Computed values

Task: estimate the r²SCAN result for Li2Ga7 (space group Cm).
Answer: hydrostatic piezoelectric coefficient 1.7 pC/N, largest piezoelectric shear coefficient 4.5 pC/N and largest coupling of a shear thickness vibration 0.3 %

Q: What does r²SCAN give for Ruddlesden-Popper Ba2PbO4 (space group I4/mmm)?
A: The density is 7.29 g/cm³, the energy above competing phases is -23 meV/atom and the cohesive energy is 4.82 eV/atom.
Measurements on Ba2PbO4 (I4/mmm) find a density of 7.34 g/cm³ (tetragonal).

Q: What does r²SCAN give for the (20-21) surface plane of hexagonal PbY3N2 (space group P63/mmc, hexagonal)?
A: The surface energy is 1.2 J/m2.

Task: estimate the Boltzmann equation in r²SCAN result for rhombohedral YCr(BO3)2 (space group R-3, rhombohedral) (remark: without scattering by spins).
Answer: ratio of the best direction's lattice thermal conductivity to the worst's at 300 K by the Boltzmann equation in r2SCAN 1.22, lattice thermal conductivity in its worst direction at 300 K by the Boltzmann equation in r2SCAN 10.79 W/(m K) and mean lattice thermal conductivity in r2SCAN at 300 K 12.36 W/(m K)

Task: estimate the r²SCAN+rVV10 result for ZrSeS2 (space group P21/m).
Answer: density 4.37 g/cm³, energy above competing phases 54 meV/atom and cohesive energy 5.04 eV/atom

Task: estimate the r²SCAN+rVV10 result for the (10-14) surface of NaBiS2 (space group R-3m).
Answer: ionization energy 5.0 eV

Task: estimate the r²SCAN+rVV10 result for the (121) surface plane of tetragonal AgInGeSe4 (space group I-4, tetragonal) (remark: may be polar).
Answer: surface energy 0.6 J/m2

Q: What does r²SCAN give for wolframite-type scandium niobate (space group P2/c, monoclinic)?
A: The theoretical Kane energy of the transition across the least direct gap is 0.00 eV.

Q: What does r²SCAN give for pyrochlore Lu2Ge2O7 (space group Fd-3m)?
A: The formation energy is -2.8 eV/atom.

Q: What does Boltzmann equation in r²SCAN+rVV10, with Be's mass set to 112.4 give for monoclinic Be5Te3Se2 (space group C2, monoclinic) (temperature: 300, mass of: Be, mass: 112.4)?
A: The share of the lattice thermal conductivity that is tunnelling between modes at 300 K by the Boltzmann equation in r2SCAN, with one element's mass changed is 1.14 %, the share of the heat-carrying phonons' scattering that is by four-phonon collisions at 300 K by the Boltzmann equation in r2SCAN, with one element's mass changed is 5.4 %, the free path beyond which half of the heat is carried at 300 K by the Boltzmann equation in r2SCAN, with one element's mass changed is 143.6 nm, the lattice thermal conductivity along a at 300 K by the Boltzmann equation in r2SCAN, with one element's mass changed is 17.17 W/(m K), the lattice thermal conductivity along b at 300 K by the Boltzmann equation in r2SCAN, with one element's mass changed is 16.56 W/(m K) and the lattice thermal conductivity along c at 300 K by the Boltzmann equation in r2SCAN, with one element's mass changed is 17.91 W/(m K).

Q: What does r²SCAN+rVV10 give for sulvanite-type copper vanadium telluride?
A: The volume is 25 Å³/atom.

Q: What does PBEsol, quasi-harmonic to first order give for C15 CaNi2?
A: The mean linear thermal expansion at 300 K by PBEsol is 13.64 10⁻⁶/K, the mean linear thermal expansion from 300 to 1000 K by PBEsol is 14.5 10⁻⁶/K, the mean Grüneisen parameter at 300 K by PBEsol is 1.56 and the thermal pressure coefficient at 300 K by PBEsol is 4.20 MPa/K.